According to DFT-PBEsol, Zr2C (space group P-31m) (remark: doubtful) has an electron-phonon resistivity at 300 K of 181 micro-ohm cm.

At the DFT-PBEsol level, tetragonal BRh2RuSc (space group P4/mmm) shows an electron-phonon resistivity at 300 K of 17 micro-ohm cm.

At the DFT-r2SCAN level, hexagonal Al3Au2Sr (space group P6/mmm) shows an electron-phonon resistivity at 300 K of 12 micro-ohm cm.

At the DFT-r2SCAN level, tetragonal Pd3W (space group I4/mmm) shows an electron-phonon resistivity at 300 K of 17 micro-ohm cm.

According to DFT-PBEsol, ZrWMo2 (space group Fm-3m) has an electron-phonon resistivity at 300 K of 6 micro-ohm cm.

At the DFT-PBEsol level, HfPt2Ag (space group I4/mmm) shows an electron-phonon resistivity at 300 K of 8 micro-ohm cm.

At the DFT-PBEsol level, MgTiCuZn (space group F-43m) shows an electron-phonon resistivity at 300 K of 18 micro-ohm cm.

According to DFT-r2SCAN, orthorhombic AgAuCa (space group Imma) (on the lattice of CaRhAg) has an electron-phonon resistivity at 300 K of 15 micro-ohm cm.

At the DFT-r2SCAN level, tetragonal P2Ru2Sr (space group I4/mmm) shows an electron-phonon resistivity at 300 K of 23 micro-ohm cm.

According to DFT-PBEsol, orthorhombic CuIn3Ni2 (space group Cmmm) has an electron-phonon resistivity at 300 K of 7 micro-ohm cm.

According to DFT-PBEsol, orthorhombic Al3TaTi2 (space group Pmmm) has an electron-phonon resistivity at 300 K of 23 micro-ohm cm.

At the DFT-r2SCAN level, cubic PtTaTiW (space group F-43m) shows an electron-phonon resistivity at 300 K of 31 micro-ohm cm.